Simulation summary

When Ag2GaBTe3Se [P1] is calculated with vdW-DF3-opt2 (remark: doubtful: it includes the strain energy of another functional's geometry), the mixing energy relative to Ag$_{2}$GaBSe$_{4}$ and Ag$_{2}$GaBTe$_{4}$ in the I$\bar{4}$ structure is 7.241 meV/atom.

We ran r2SCAN on NaCuC2 [P4/mmm] (+1% biaxial strain in the (110) plane) and found that its lowest Γ-point phonon frequency excluding acoustic modes (imaginary reported as negative) is 98.32 cm-1.

When Sn$_{2}$GaLa$_{2}$Ge [#187] is calculated with r2SCAN, the atomic volume is 27 Å^3/atom.

When AgLiB$_{2}$O$_{4}$ [#82] is calculated with MACE-MPA-0 (machine-learned potential) (remark: without LO-TO splitting), the ω$_{max}$(Γ) is 940 cm-1.

When Sn$_{3}$Se$_{4}$ [#12] is calculated with PBEsol, the bulk modulus is 43 GPa.

When CdAg$_{2}$GeTe$_{2}$Se$_{2}$ [#5] (+1.5% biaxial strain in the (100) plane, other dimensions held) is calculated with HSE12, the calculated band gap E$_{g}$ is 0.9 eV.

When PtTa [#51] is calculated with PET-OMat-S (machine-learned potential) (remark: without LO-TO splitting), the ω$_{max}$(Γ) is 161 cm-1.

When CaBaOTe [#186] is calculated with BEEF-vdW, the electron band mass is 0.36 m0.

We ran PBEsol on TiSiC2 [R3m] (remark: without LO-TO splitting) and found that its ω$_{max}$(Γ) is 753 cm-1.

We ran GAM on MgLi$_{2}$GeSe$_{2}$S$_{2}$ [#5] and found that its ⟨ε$_{∞}$⟩ is 4.525 and its static refractive index n(0) averaged over directions is 2.127.

When Ni$_{5}$Pd [#65] is calculated with EAM (force field), the arithmetic mean of the Voigt and Reuss shear moduli is 69.70 GPa, the Hill-averaged Young's modulus is 183.7 GPa, the isotropic Poisson ratio (VRH) is 0.318, the polycrystalline longitudinal elastic wave velocity v$_{l}$ is 5.238 km/s, the isotropic aggregate V$_{S}$ is 2.706 km/s and the θ$_{D}$ from the mean sound velocity is 398.2 K.

When BaTiN2 [#122] is calculated with PBEsol, the calculated smallest valence-to-conduction band gap at the same k-point is 1.852 eV.

We ran HSE06 on Ga$_{2}$Rh$_{3}$La [#191] and found that its calculated band gap E$_{g}$ is 0.0 eV.

We ran PBEsol on InAl4Sb5 [I-4] and found that its bulk modulus is 52 GPa.

We ran PET-MAD-S 1.6 (machine-learned potential) on In$_{4}$TiN$_{5}$ [#119] and found that its formation energy from the elements is -0.4 eV atom⁻¹.

We ran PET-MAD-S 1.6 (machine-learned potential) on CaMg$_{3}$O$_{4}$ [#65] and found that its atomic volume is 10 Å^3/atom.

We ran r2SCAN+rVV10 on MoOBr$_{2}$I$_{2}$ [#12] and found that its formation energy from the elements is -1.0 eV atom⁻¹.

We ran PBEsol on CaYAu2Ge2 [#164] and found that its atomic volume is 21 Å^3/atom.

We ran PBEsol on Al$_{3}$BP$_{3}$Sb [#38] and found that its formation energy from the elements is -0.3 eV atom⁻¹.

We ran HSE06 on CuAgF$_{6}$ [#148] (+2.4% biaxial strain in the (11-20) plane) (remark: doubtful: two programs disagree under PBEsol) and found that its calculated band gap E$_{g}$ is 2.3 eV.

We ran PBEsol on RbCdIrBr6 [P312] and found that its formation energy from the elements is -0.9 eV atom⁻¹.

We ran SevenNet-0 (machine-learned potential) on MgCd$_{5}$S$_{4}$Se$_{2}$ [#25] and found that its lowest Γ-point phonon frequency excluding acoustic modes (imaginary reported as negative) is 26.81 cm-1.

When Ti6Se5O [P-62m] is calculated with PBEsol, the density of electronic states g(E) within roughly 0.4 eV on either side of the Fermi level is 0.338 states/eV per atom, the arithmetic mean of the Voigt and Reuss shear moduli is 87.00 GPa, the Hill-averaged Young's modulus is 216.1 GPa, the Γ-point frequency of the computational cell's topmost phonon branch is 364.7 cm-1, the isotropic Poisson ratio (VRH) is 0.242 and the polycrystalline longitudinal elastic wave velocity v$_{l}$ is 6.383 km/s.

When InLuLaF$_{7}$ [#38] is calculated with r2SCAN, the formation energy from the elements is -3.8 eV atom⁻¹.

When zinc blende beryllium oxide is calculated with HSE06+BSE, the binding energy E$_{b}$ of the lowest-energy direct exciton is 0.630 eV, the lowest optically allowed excitonic transition energy is 8.823 eV and the real part of the complex refractive index at 589 nm with excitonic effects is 1.822. Measurements on BeO (bromellite (wurtzite type), P63mc) find a refractive index of 1.719 (at 589 nm). Measurements on BeO (wurtzite, P63mc) find an exciton binding energy of 175 meV.

When L12 Ni$_{3}$Mn (+1.6% biaxial strain in the (001) plane, other dimensions held) is calculated with r2SCAN, the mean nearest-neighbour (NN) spacing is 2.529 Å, the distance from nickel to the closest atom in its first coordination shell is 2.529 Å and the largest Ni–ligand distance in the first coordination shell is 2.549 Å.

When Al$_{3}$In$_{3}$P$_{5}$N [#156] is calculated with HSE03, the calculated smallest valence-to-conduction band gap at the same k-point is 0.241 eV.

We ran PET-OMat-S (machine-learned potential) on AlB2P2Sb [P3m1] and found that its atomic volume is 17 Å^3/atom.

When Mo2Ag2Cu [I4mm] (+0.8% uniaxial strain along [001]) is calculated with r2SCAN, the atomic volume is 15 Å^3/atom.

When Cd$_{2}$CaC$_{3}$N$_{6}$ [#12] is calculated with AM05, the directionally averaged hole effective mass (harmonic mean) is 1.348 m0 and the mixing energy relative to CdCN$_{2}$ and CaCN$_{2}$ in the R$\bar{3}$m structure is -1.677 meV/atom.

When W$_{2}$ZnSrO$_{8}$ [#82] is calculated with r2SCAN, the lowest Γ-point phonon frequency excluding acoustic modes (imaginary reported as negative) is -87.19 cm-1, the ⟨ε$_{∞}$⟩ is 4.000, the static refractive index n(0) averaged over directions is 2.000 and the extraordinary minus ordinary refractive index is 0.001.

We ran MACE-MPA-0 (machine-learned potential) on AgCsS [#129] and found that its arithmetic mean of the Voigt and Reuss shear moduli is 10.15 GPa, its Hill-averaged Young's modulus is 26.08 GPa, its elastic stiffness coefficient c$_{11}$ is 39.18 GPa, its elastic stiffness coefficient c$_{12}$ is 11.16 GPa, its elastic stiffness coefficient c$_{13}$ is 14.42 GPa and its elastic stiffness coefficient c$_{33}$ is 25.70 GPa.